First-principles data

## (101) chalcopyrite CuGaS2 surface [I-42d]
r2SCAN+rVV10 results
ionization potential (semilocal DFT): 5.33 eV
electron affinity Eea calculated with a semilocal XC functional: 4.05 eV

## (110) tetragonal SiS2 surface, atoms: as cut
r2SCAN+rVV10 results
ionization potential (semilocal DFT): 6.84 eV
electron affinity Eea calculated with a semilocal XC functional: 3.52 eV

## β-As2Te3 [R-3m], (0001) surface, against: water
r2SCAN+rVV10 results
ionization potential (semilocal DFT): 4.35 eV
electron affinity Eea calculated with a semilocal XC functional: 4.27 eV

## (110) monoclinic ZrMo2O8 surface [C2/c]
r2SCAN+rVV10 results
ionization potential (semilocal DFT): 9.86 eV
electron affinity Eea calculated with a semilocal XC functional: 6.53 eV

## Lu2Sn2O7 [Fd-3m], (100) surface
r2SCAN+rVV10 results
remark: a learned potential puts a cut that couldn't be used 0.27 J/m² lower
ionization potential (semilocal DFT): 4.45 eV
electron affinity Eea calculated with a semilocal XC functional: 1.00 eV

## (010) Sr3Al2O6 surface [P21/c]
r2SCAN+rVV10 results
remark: the crystal distorts in a learned potential
ionization potential (semilocal DFT): 5.73 eV
electron affinity Eea calculated with a semilocal XC functional: 1.24 eV

## (110) zinc-blende AgI surface, atoms: as cut
r2SCAN+rVV10 results
ionization potential (semilocal DFT): 5.37 eV
electron affinity Eea calculated with a semilocal XC functional: 3.62 eV

## (110) cubic CdS surface [F-43m]
r2SCAN+rVV10 results
ionization potential (semilocal DFT): 6.29 eV
electron affinity Eea calculated with a semilocal XC functional: 4.78 eV
measured: CdS (P63mc): electron affinity 4.5 eV (n-type); CdS (phase not stated): ionisation energy 6.7 eV (single crystal, (110) face, 1x1 surface)

## Li4Hf3S8 [R-3m], (0001) surface
r2SCAN+rVV10 results
ionization potential (semilocal DFT): 4.03 eV
electron affinity Eea calculated with a semilocal XC functional: 3.06 eV

## two-layer pseudowollastonite (CaSiO3), (10-1) face, atoms: as cut, against: GaN
r2SCAN results
ionization potential (semilocal DFT): 8.04 eV
electron affinity Eea calculated with a semilocal XC functional: 2.58 eV

## (110) ordered Ba0.5Ca0.5TiO3 surface [I4mm]
r2SCAN results
remark: from the mean of two faces 2.7 eV apart; a learned potential puts a cut that couldn't be used 0.11 J/m² lower
ionization potential (semilocal DFT): 5.06 eV
electron affinity Eea calculated with a semilocal XC functional: 2.59 eV

## (010) YAlSe3 surface [Cmc21]
r2SCAN+rVV10 results
ionization potential (semilocal DFT): 6.64 eV
electron affinity Eea calculated with a semilocal XC functional: 4.41 eV

## (01-12) NiZr(BO3)2 surface [R-3], against: GaAs
r2SCAN+U results
remark: about 1.9 eV less on a face of like energy
ionization potential (semilocal DFT): 7.98 eV
electron affinity Eea calculated with a semilocal XC functional: 3.99 eV

## BaSr3Zr4O12 [I4mm], (110) surface
r2SCAN+rVV10 results
remark: the crystal distorts in a learned potential
ionization potential (semilocal DFT): 6.40 eV
electron affinity Eea calculated with a semilocal XC functional: 2.59 eV

## SiSe [Pnma], (011) surface
r2SCAN+rVV10 results
ionization potential (semilocal DFT): 4.69 eV
electron affinity Eea calculated with a semilocal XC functional: 4.27 eV

## (010) AgGaSeS surface [Cc], atoms: as cut
r2SCAN+rVV10 results
ionization potential (semilocal DFT): 5.35 eV
electron affinity Eea calculated with a semilocal XC functional: 4.14 eV

## (010) CaPb2O2Br2 surface [C2/m], atoms: as cut
r2SCAN+rVV10 results
ionization potential (semilocal DFT): 7.15 eV
electron affinity Eea calculated with a semilocal XC functional: 4.40 eV

## (110) AgMg2GaSe4 surface [I-42m]
r2SCAN results
ionization potential (semilocal DFT): 6.16 eV
electron affinity Eea calculated with a semilocal XC functional: 4.15 eV

## (100) β-LiGaO2 surface
r2SCAN results
ionization potential (semilocal DFT): 7.08 eV
electron affinity Eea calculated with a semilocal XC functional: 3.10 eV

## (100) zircon-type YPO4 surface
r2SCAN+rVV10 results
ionization potential (semilocal DFT): 7.95 eV
electron affinity Eea calculated with a semilocal XC functional: 1.35 eV

## (100) Li2CaGeO4 surface [I-42m]
r2SCAN results
ionization potential (semilocal DFT): 8.00 eV
electron affinity Eea calculated with a semilocal XC functional: 2.88 eV

## (100) KMgAs surface [P4/nmm], atoms: as cut
r2SCAN+rVV10 results
ionization potential (semilocal DFT): 4.12 eV
electron affinity Eea calculated with a semilocal XC functional: 2.30 eV

## Ag3VO4 [C2/c], (11-1) surface, atoms: as cut, against: SiC
r2SCAN results
ionization potential (semilocal DFT): 5.36 eV
electron affinity Eea calculated with a semilocal XC functional: 3.95 eV

## gahnite (ZnAl2O4), (100) face
r2SCAN+rVV10 results
ionization potential (semilocal DFT): 6.56 eV
electron affinity Eea calculated with a semilocal XC functional: 1.79 eV

## (0001) SrGa2As2O7 surface [R32], atoms: as cut
r2SCAN+rVV10 results
ionization potential (semilocal DFT): 2.17 eV
electron affinity Eea calculated with a semilocal XC functional: -2.30 eV

## (010) In2AlP3 surface [Imm2], against: InP
r2SCAN results
ionization potential (semilocal DFT): 5.49 eV
electron affinity Eea calculated with a semilocal XC functional: 3.68 eV

## (100) CoNbO4 surface [I41md]
r2SCAN+rVV10 results
ionization potential (semilocal DFT): 7.11 eV
electron affinity Eea calculated with a semilocal XC functional: 5.75 eV

## (120) Cd4OS3 surface [Pmn21]
r2SCAN+rVV10 results
ionization potential (semilocal DFT): 6.30 eV
electron affinity Eea calculated with a semilocal XC functional: 5.15 eV

## (10-14) LaGaTe2 surface [R-3m]
r2SCAN+rVV10 results
ionization potential (semilocal DFT): 3.91 eV
electron affinity Eea calculated with a semilocal XC functional: 3.24 eV

## (001) inverse spinel MgIn2O4 surface [P4122], against: GaN
r2SCAN results
remark: about 0.4 eV more on a face of like energy
ionization potential (semilocal DFT): 6.44 eV
electron affinity Eea calculated with a semilocal XC functional: 4.34 eV

## Cs2TeO2F4 [I4/mmm], (101) surface
r2SCAN+rVV10 results
ionization potential (semilocal DFT): 6.44 eV
electron affinity Eea calculated with a semilocal XC functional: 2.41 eV

## (010) AgCdInS3 surface [Cc]
r2SCAN+rVV10 results
ionization potential (semilocal DFT): 5.99 eV
electron affinity Eea calculated with a semilocal XC functional: 4.91 eV